{"compound": "β-Si3N4(0001) surface with 6.0 NH2 and 6.0 NH groups per nm²", "system": "surface N atom (bonded to H and Si, and to N of the adsorbate; level with the adsorbate-free surface's top heavy atom) beside reacted atomic N (turned into NH (with H from the slab, on N)), θ = 0.67 nm⁻²", "method": "r2SCAN ΔSCF on r2SCAN+rVV10 geometries", "remark": "its lab check passed, but had no case like this; other products may be lower", "core-level N 1s binding energy (from the vacuum level of the adsorbate-free surface, calibrated to one measured line) [eV]": 403.29, "core-level N 1s binding-energy shift (relative to the substrate's own line) [eV]": 2.88, "initial-state part of the N 1s shift (relative to the substrate's own line) [eV]": 2.27, "final-state (screening) part of the N 1s shift (relative to the substrate's own line) [eV]": 0.61}
{"compound": "CaTiO3/CaZrO3 superlattice (perovskite structure, (110) orientation)", "system": "period of 1 + 1 cation planes, relaxed to zero stress, P21/c symmetry, axes a_pc ≤ b_pc", "method": "PBEsol on r2SCAN+rVV10 geometries", "remark": "not checked against measurements", "mean Born effective charge of Ti along a [e]": 6.00, "mean Born effective charge of Ti along b [e]": 5.85, "mean Born effective charge of Ti along c [e]": 5.02, "mean Born effective charge of O along a [e]": -2.85, "mean Born effective charge of O along b [e]": -2.82, "mean Born effective charge of O along c [e]": -2.61}
{"compound": "organosilicate glass (SiCOH) with CH3/Si = 1 (Si22C22O33H66 model)", "system": "one Kr atom, diffusion bottleneck in a single cell, its center 1.68 Å from the closest atom of the guest-free glass, closest contact d(Kr–H) = 2.78 Å", "method": "r2SCAN on r2SCAN+rVV10 geometries", "remark": "not checked against measurements; the glass is a bond-switching model; what the saddle joins is unconfirmed; the top is approximate, as no saddle converged", "barrier to permeation (highest point of the easiest path through the glass, relative to the free gas) [eV]": 0.58, "barrier to diffusion (highest point of the easiest path through the glass, relative to the lowest site) [eV]": 0.62}
{"compound": "amorphous In-Ga-Zn oxide (In:Ga:Zn = 1:3:6)", "system": "Ga atom (bonded to 4 O; 3.52 Å from the defect) at interstitial H (charge +1; as a hydroxyl; nearest metals Ga at 2.5 Å, Zn at 2.6 Å, In at 3.0 Å, Zn at 3.0 Å and Zn at 3.1 Å)", "method": "DFT-r2SCAN", "remark": "not checked against measurements; a learned potential made the glass; without the cell's charged background, about 0.2 eV higher per unit of positive charge; with the core hole its sign may differ", "initial-state Ga 1s binding-energy shift (relative to its element's mean in the defect-free film) [eV]": -0.06, "initial-state Ga 1s binding-energy shift (relative to the same atom without the defect) [eV]": 0.07}
{"compound": "wurtzite AlN", "space_group": "P63mc", "system": "Li on Al's site next to Zn on Al's site, charge -1, spin 1, about Cs symmetry, nucleus: Al with 4 N at 1.86 to 1.91 Å, 4.63 Å from the atom with the most spin, mean of 4 alike", "method": "DD-PBE0 on HSE06 geometries", "remark": "the isotropic part lacks core polarization", "isotropic ²⁷Al hyperfine coupling a [MHz]": -14.0, "axial ²⁷Al hyperfine coupling b (A∥ = a + 2b) [MHz]": 0.54}
{"compound": "the aqueous half-reaction [VO2F3]²⁻ + H⁺ + e⁻ ⇌ [VOF3(OH)]²⁻", "method": "LC-ωPBE-D3(BJ)/SMD//B3LYP-D4 with no outer waters", "remark": "the same calculation in ωB97M-V/SMD missed its lab check; the method's mean absolute error on like measurements is 0.44 V", "standard reduction potential vs SHE [V]": 0.91}
{"compound": "amorphous InGaZnO_x (In/Ga/Zn molar ratio 2/1/2)", "system": "O atom (bonded to 2 In and 1 Ga at 1.85 to 2.07 Å), defect-free quenched configuration #6", "method": "r2SCAN with semicore states", "remark": "such values missed their lab check; a learned potential made the glass", "quadrupole coupling C_Q of ¹⁷O [MHz]": 4.78}
{"compound": "wurtzite-type ZnO containing Y at 4.17% of cation sites and charge-balancing cation vacancies at 2.08% of cation sites", "system": "0 GPa, Zn45Y2O48 quasirandom supercell, single configuration", "method": "DFT-HSE06", "remark": "the same calculation in r2SCAN+rVV10 missed its lab check", "optical permittivity perpendicular to c": 3.70, "optical permittivity along c": 3.76}